{"formula": "triclinic CsAlC₂S₃O₃", "sg": "P1", "xc": "mTASK", "remark": "doubtful", "hole mass (harmonic mean over directions) [m_e]": 1.323}
{"formula": "GaNbO4", "sg": "P2/c", "xc": "DFT (LDA)", "remark": "doubtful", "hole mass (harmonic mean over directions) [m_e]": 2.120}
{"formula": "monoclinic K₂ThPbSeS₃", "sg": "Pm", "xc": "LAK", "hole mass (harmonic mean over directions) [m_e]": 0.738}
{"formula": "ScInAl2N4", "sg": "P-4m2", "xc": "mTASK", "hole mass (harmonic mean over directions) [m_e]": 0.977}
{"formula": "cubic LiVOsPb", "sg": "F-43m", "xc": "DFT (r2SCAN)", "hole mass (harmonic mean over directions) [m_e]": 0.562}
{"formula": "Al3GaGeO8", "sg": "Cm", "xc": "DFT-PBEsol", "remark": "doubtful", "hole mass (harmonic mean over directions) [m_e]": 4.070}
{"formula": "tetragonal RbLi₂OCl", "sg": "P4/mmm", "xc": "LDA (VWN)", "hole mass (harmonic mean over directions) [m_e]": 1.758}
{"formula": "monoclinic barium metaniobate", "sg": "C2/m", "xc": "HLE17", "remark": "doubtful", "hole mass (harmonic mean over directions) [m_e]": 3.386}
{"formula": "half-Heusler ScPtSb", "xc": "optB88-vdW", "hole mass (harmonic mean over directions) [m_e]": 0.186}
{"formula": "orthorhombic In₂Ga₃BN₆", "sg": "Pmm2", "xc": "DFT (r2SCAN)", "hole mass (harmonic mean over directions) [m_e]": 0.363}
{"formula": "Fr2Ga2Sb2O", "sg": "C2/m", "xc": "DFT-PBEsol", "remark": "doubtful: the gap is so narrow that the bands may be inverted", "hole mass (harmonic mean over directions) [m_e]": 1.188}
{"formula": "rhombohedral RbLi₂AsBr₆", "sg": "R-3", "xc": "DFT (r2SCAN)", "hole mass (harmonic mean over directions) [m_e]": 2.534}